Simulation summary

Task: estimate the GGA-PBEsol result for a Ta₂WMo₈(1 0 0) slab (C2/m, monoclinic) (15.5 Å film).
Answer: N(E) within ~0.2 eV of E_F 0.700 states/eV per atom

Task: estimate the r²SCAN result for ZnHf2O5 (Cmcm).
Answer: volumetric mass density 7.870 g/cm^3, average nearest-neighbour interatomic distance 2.004 Å, cell length a 3.936 Å, length of lattice vector b 10.27 Å, c-axis length 10.49 Å and mean bond length at the Zn site for 6-fold coordination 2.189 Å

Task: estimate the r²SCAN result for Sr at the Ba position (Sr_Ba) in barium stannate (Imma, orthorhombic) (1 in 6) (remark: doubtful).
Answer: ΔE_sub 0.11 eV

Task: estimate the SevenNet-l3i5 (machine-learned potential) result for RhCoZnAl (F4̄3m, cubic).
Answer: Hill-averaged shear modulus G_H 55.39 GPa, aggregate Young's modulus Y (VRH) 152.1 GPa, elastic tensor component C11 246.6 GPa, elastic tensor component C12 175.2 GPa, elastic tensor component C44 74.34 GPa and ν_VRH 0.373

Task: estimate the PBEsol+SOC result for a Sr₂CuP₂O₈(0 0 1) slab (C2/m, monoclinic) (6.3 Å film) (remark: not the ground state).
Answer: total magnetic moment per atom 0.08 μB per atom

Task: estimate the MACE-MPA-0 (machine-learned potential) result for Hf at the Nb position (Hf_Nb) (site 1 of 2) in NbIr (Pmma, orthorhombic) (1 in 12).
Answer: ΔE_sub -0.64 eV

Q: What does HSE give for Si substituting for In (site 1 of 8) in In2PAs (Cm) (1 in 16) (remark: doubtful: it includes the strain energy of another functional's geometry)?
A: The ΔE_sub is 1.53 eV.

Q: What does r²SCAN give for P at the Ge position (P_Ge) (site 4 of 4) in Sn₅Ge₇ (P2, monoclinic) (1 in 14)?
A: The N(E) within ~0.4 eV of E_F is 0.157 states/eV per atom.

Task: estimate the HSE result for the (001) surface of Zn2ZrGe2 (Cmcm) (7.6 Å film).
Answer: calculated band gap E_g 0.00 eV

Task: estimate the HSE result for a neutral vacant N site (Vac_N) in Ti₃TaN (Pm3̄m, cubic) (40-atom cell).
Answer: N(E) within ~0.4 eV of E_F 0.479 states/eV per atom

Q: What does optB88-vdW give for a neutral vacant Al site (Vac_Al) (site 1 of 6) in TiNbW₂Al₁₂ (Pmmm, orthorhombic) (32-atom cell, from the pure elements) (remark: doubtful: it includes the strain energy of another functional's geometry)?
A: The formation energy E_f is 0.57 eV.

Q: What does r²SCAN give for a neutral Ag-on-Zn antisite (site 3 of 3) in Ca2AgZn4Ge3 (P-4m2) (30-atom cell)?
A: The N(E) within ~0.4 eV of E_F is 0.260 states/eV per atom.

Q: What does PET-MAD-S 1.6 (machine-learned potential) give for a germanium carbide(112̄0) slab (P6̄m2, hexagonal) (8.0 Å film)?
A: The surface energy per unit area is 1.99 J m⁻².

Q: What does SCAN+rVV10 give for an AlBP₂(1 0 0) slab (Pmn2₁, orthorhombic) (15.5 Å film)?
A: The E_vac − E_VBM is 5.34 eV.

Q: What does HISS give for a Zr₃PtN(1 1 0) slab (Cmcm, orthorhombic) (12.8 Å film) (remark: doubtful: it includes the strain energy of another functional's geometry)?
A: The surface energy per unit area is 2.20 J m⁻².

Task: estimate the HSE result for a titanium aluminide(0 1 0) slab (Pmma, orthorhombic) (5.8 Å film).
Answer: N(E) within ~0.2 eV of E_F 0.932 states/eV per atom

Task: estimate the DFT-LDA result for Pt₅S₃Se₆Te (P3m1, trigonal).
Answer: N(E) within ~0.4 eV of E_F 0.278 states/eV per atom

Q: What does r2SCAN+rVV10 give for Ge at the Ga position (Ge_Ga) (site 2 of 4) in Ga₂SeS (P6̄m2, hexagonal) (1 in 24) (remark: doubtful)?
A: The total spin moment m_s of the cell is 0.250 Bohr magnetons and the maximum local spin moment is 0.051 Bohr magnetons.

Q: What does r2SCAN-L give for the (110) surface of HfZrMoZn (P4mm) (4.8 Å film)?
A: The N(E) within ~0.2 eV of E_F is 0.916 states/eV per atom.

Task: estimate the GGA-PBEsol result for a Co₆GaAl₅(0 1 0) slab (Cmmm, orthorhombic) (18.0 Å film).
Answer: work function 4.94 eV

Q: What does GGA-PBEsol give for Ni at the Zn position (Ni_Zn) (5-fold site) in Sr₂Au₄AgZn₃ (C222, orthorhombic) (1 in 9)?
A: The N(E) within ~0.4 eV of E_F is 0.419 states/eV per atom.

Task: estimate the GGA-PBEsol result for a neutral vacant S site (Vac_S) (site 9 of 9) in Sn₈Ge₂S₉Se (P1, triclinic) (40-atom cell, from the pure elements).
Answer: formation energy E_f 2.21 eV

Q: What does r2SCAN+D3(BJ) give for HfZrS₂Te₂ (P2/m, monoclinic)?
A: The average layer spacing d_avg is 6.496 Å.

Q: What does HSE give for the (100) surface of CsKS (P4/nmm) (7.6 Å film)?
A: The surface energy per unit area is 0.25 J m⁻².

Task: estimate the HSE result for a 2D slab of MnNb₂S₆ (remark: doubtful: this k-mesh is coarse for a metal).
Answer: work function 6.04 eV

Task: estimate the HSE03 result for Hf2NbS3Te3 (P3m1).
Answer: N(E) within ~0.4 eV of E_F 0.365 states/eV per atom

Task: estimate the vdW-DF2 result for IrAsSe (P2₁3, cubic).
Answer: enthalpy of formation -0.32 eV atom⁻¹

Task: estimate the HSE result for Se at the S position (Se_S) (site 3 of 4) in RbSbS₂ (P1̄, triclinic) (1 in 16).
Answer: cell length a 6.674 Å, length of lattice vector b 6.664 Å, c-axis length 12.23 Å, average distance from the dopant atom to the nearest neighboring atom 2.537 Å and change in average atomic volume 0.954 %

Task: estimate the GGA-PBEsol result for the (001) surface of Ba2Rh (P42/mnm) (11.4 Å film).
Answer: surface energy per unit area 0.52 J m⁻²

Q: What does r²SCAN give for a neutral Sr vacancy in SrTcO3 (Imma) (30-atom cell)?
A: The N(E) within ~0.4 eV of E_F is 0.605 states/eV per atom.

Task: estimate the r2SCAN+rVV10 result for a MgVCo₂(1 1 0) slab (P4/mmm, tetragonal) (6.1 Å film) (remark: doubtful).
Answer: total magnetic moment per atom 0.21 μB per atom

Q: What does r²SCAN give for a Co₅Se₈(0 0 1) slab (F4̄3m, cubic) (4.8 Å film)?
A: The surface energy per unit area is 0.40 J m⁻².